Computed values

When cubic Pt5Se8 in F-43m, no. 216 is calculated with RPBE (remark: −1.54 eV on another face), the adsorption energy of CO by RPBE is -0.71 eV.

We ran HSE06+D3 on trigonal CaMg7In8Se16S4 in P3m1, no. 156 and found that its volume is 24.1 Å³ per atom.

When the orthorhombic Hf2ZrAs(130) surface in Cmcm, no. 63 is calculated with r2SCAN, the surface energy is 1.81 J/m².

When orthorhombic SrMgSi in Pnma, no. 62 is calculated with the study of doping limits (r²SCAN, against HSE06's band edges), the n-type doping limit below the conduction-band bottom is -0.59 eV and the p-type doping limit above the valence-band top is -0.65 eV.

When Y4CI5 in C2/m is calculated with r²SCAN+rVV10, the volume is 30.4 Å³ per atom.

When Cd7Ga in P-6m2 is calculated with r2SCAN, the energy of formation is 0.05 eV per atom.

We ran r2SCAN on triclinic Y7Zr8NbN16 in P-1, no. 2 and found that its shear modulus is 154 GPa and its Young's modulus is 374 GPa.

We ran G0W0 with spin-orbit coupling on rhombohedral Ag3AuS2 in R-3m, no. 166 and found that its calculated band gap is 3.00 eV.

We ran r²SCAN+rVV10 on tetragonal CaLa2Sb2 in I4/mmm, no. 139 and found that its largest atomic moment is 0.07 μB, its magnetisation is 0.00 T, its size of the spin polarisation at Fermi level is 0.00 % and its lead of parallel spins over the best other order is -11 meV per magnetic atom.

We ran the study of a defect (r²SCAN, against HSE06's band edges) on interstitial Mg in Mg2SnGeN4 in Pmn21 and found that its defect's formation energy in mid-gap, under the growth that favours it is 2.08 eV and its interstitial's formation energy in mid-gap, from its element is 0.78 eV.

We ran r²SCAN+rVV10 on the chalcopyrite BeGeAs2(110) surface and found that its semilocal electron affinity is 4.34 eV and its semilocal ionisation energy is 5.15 eV.

When the monoclinic Zr2Ta3Si4(30-2) surface in P2_1/c, no. 14 is calculated with r2SCAN, the work function is 4.12 eV.

When the 8H-silicon carbide(11-20) surface is calculated with r²SCAN+rVV10, the semilocal electron affinity is 4.08 eV and the semilocal ionisation energy is 6.18 eV. When SiC (6H, P63mc) is measured, the electron affinity is 3.45 eV. When SiC (cubic, F-43m) is measured, the ionisation energy is 7 eV (photoemission threshold).

We ran r2SCAN on hexagonal ScBC in P6_3/mmc, no. 194 and found that its energy of formation is -0.65 eV per atom.

We ran r2SCAN on orthorhombic Fe3B4 in Immm, no. 71 and found that its volume is 7.7 Å³ per atom.

We ran r²SCAN+rVV10 on a neutral Ru vacancy defect (VRu) in cubic MgRuSb in F-43m, no. 216 (Ru-rich) and found that its defect formation energy is -0.91 eV.

When hexagonal Ce2NBr in P6_3/mmc, no. 194 is calculated with r2SCAN, the net moment is 0.00 μB per atom.

We ran r2SCAN on rhombohedral Sc6S5 in R-3m, no. 166 and found that its bulk modulus is 95 GPa.

When hexagonal Hf2Mn3Ge in P6_3/mmc, no. 194 is calculated with r2SCAN, the energy of the cheapest swap of two unlike atoms is 0.84 eV.

We ran r²SCAN+rVV10 on the tetragonal zirconium germanate(001) surface in I4_1/a, no. 88 and found that its semilocal electron affinity is 3.36 eV and its semilocal ionisation energy is 7.97 eV.

We ran r2SCAN on the monoclinic PdV47N24(110) surface in Cm, no. 8 and found that its surface energy is 2.88 J/m².

We ran r²SCAN+rVV10 on ZnIn2SnO6 in R3 and found that its shear modulus is 64 GPa and its Young's modulus is 171 GPa.

When triclinic Cd4Te6O13Cl6 in P-1, no. 2 is calculated with HSE06, the calculated band gap is 4.66 eV.

We ran r²SCAN+rVV10 on trigonal Mg2Ga2Se4S in P-3m1, no. 164 and found that its volume is 22.5 Å³ per atom.